Simulation summary

wurtzite gallium(III) nitride, Pd on the Ga site (Pd_Ga), total spin moment of 2 μB in the +1 charge state and 3 μB in the 0 charge state by HISS (remark: such values missed their lab check) -> emission bandwidth at 0 K for electron capture by a center of charge +1 0.44 eV
α-quartz silicon dioxide (P3221), Os on the Si site (Os_Si), spin-polarized, total moment 3 μB at charge state -1 and 2 μB at charge state -2, not the lowest-energy structure but a metastable one at charge state -2 by HISS (remark: such values missed their lab check) -> full width at half maximum of the emission band at 0 K for hole capture at charge -2 0.62 eV
4H-silicon carbide, B on the C site (B_C), C(k) site, total magnetization 2 μ_B (q = +1) and 1 μ_B (q = 0) by DD-r²SCAN (remark: such values missed their lab check) -> emission bandwidth at 0 K for electron capture by a center of charge +1 0.41 eV
monoclinic hafnia, interstitial Ti (Ti_i), total spin moment of 1 μB in the +3 charge state and 0 μB in the +2 charge state by r2SCAN meta-GGA (remark: the spin is unsure; the host also self-traps holes; such values missed their lab check) -> full width at half maximum of the emission band at 0 K for hole capture at charge +2 0.44 eV
β-silicon nitride, interstitial Fe (Fe_i), spin-polarized, total moment 2 μB at charge state 0 and 3 μB at charge state -1, not the lowest-energy structure but a metastable one at charge state 0 by HISS (remark: a lower electronic state was found; such values missed their lab check) -> emission bandwidth at 0 K for electron capture by a center of charge 0 0.40 eV, full width at half maximum of the emission band at 0 K for hole capture at charge -1 0.47 eV
ZB indium(III) phosphide, Fe on the In site (Fe_In), total spin moment of 5 μB in the 0 charge state and 4 μB in the -1 charge state by HSE06 hybrid DFT (remark: this level is far from its measurements; such values missed their lab check) -> emission bandwidth at 0 K for electron capture by a center of charge 0 0.13 eV, full width at half maximum of the emission band at 0 K for hole capture at charge -1 0.13 eV
IGZO (P2/m), vanadium on the Ga site, ordered-cation model, N↑ − N↓ equivalent to 0 μB at q = +2 and 1 μB at q = +1 by DD-r²SCAN (remark: such values missed their lab check) -> emission bandwidth at 0 K for electron capture by a center of charge +2 0.57 eV, full width at half maximum of the emission band at 0 K for hole capture at charge +1 0.50 eV
cubic zinc sulphide, Sn on the Zn site (Sn_Zn), total spin moment of 1 μB in the +1 charge state and 0 μB in the 0 charge state by r2SCAN meta-GGA (remark: such values missed their lab check) -> emission bandwidth at 0 K for electron capture by a center of charge +1 0.30 eV, full width at half maximum of the emission band at 0 K for hole capture at charge 0 0.27 eV
diamond cubic silicon (Fd-3m), Se on a lattice site (Se_Si), total spin moment of 1 μB in the +1 charge state and 0 μB in the 0 charge state by HSE06 hybrid DFT (remark: such values missed their lab check) -> emission bandwidth at 0 K for electron capture by a center of charge +1 0.06 eV, full width at half maximum of the emission band at 0 K for hole capture at charge 0 0.06 eV
baddeleyite (zirconium dioxide), Co on the Zr site (Co_Zr), total spin moment of 4 μB in the +1 charge state and 5 μB in the 0 charge state by HISS (remark: the same atoms are lower as another defect; the spin is unsure; such values missed their lab check) -> emission bandwidth at 0 K for electron capture by a center of charge +1 0.64 eV
monoclinic gallium(III) oxide, Li on the Ga site (Li_Ga), 4-fold O-coordinated Ga site, mean distance 1.84 Å, total magnetic moment 1 μB for q = -1 and 0 μB for q = -2, metastable configuration for q = -2 by r2SCAN meta-GGA (remark: such values missed their lab check) -> emission bandwidth at 0 K for electron capture by a center of charge -1 0.50 eV
zinc-blende GeSi (F-43m), interstitial C (C_i), alloy with ordered site occupancy, spin-only moment 1 μ_B at charge state +1, 0 μ_B at charge state 0 by HISS (remark: such values missed their lab check) -> emission bandwidth at 0 K for electron capture by a center of charge +1 0.15 eV, full width at half maximum of the emission band at 0 K for hole capture at charge 0 0.15 eV
bixbyite In2O3 (Ia-3), Be on In's site, on the In site with 6 O neighbours at a mean 2.19 Å, net spin 2 μB at charge +1 and 1 μB at charge 0 by DD-r²SCAN (remark: the same atoms are lower as another defect; such values missed their lab check) -> emission bandwidth at 0 K for electron capture by a center of charge +1 0.49 eV
HZO (Pc), W on the Hf site (W_Hf), total spin moment of 2 μB in the -2 charge state and 1 μB in the -3 charge state by r2SCAN meta-GGA (remark: one charge is never the lowest (negative U); the host also self-traps holes; such values missed their lab check) -> full width at half maximum of the emission band at 0 K for hole capture at charge -3 0.40 eV